Computed values

hybrid DFT (HSE06) run on SiO2 on the polar faces of 4H-SiC, added B atom (bonded to 3 C at 1.64 to 1.66 Å; 1.2 Å into the 4H-SiC from the interface at the Si face (0001) of 4H-SiC) at a Si dangling bond (backed by three C) with B in place of the Si (charge 0; 1.2 Å into the 4H-SiC from the interface at the Si face (0001) of 4H-SiC) in a stack (remark: one small model of the interface) finished: intrinsic-atomic-orbital (IAO) charge of B (ground state) = 0.24 e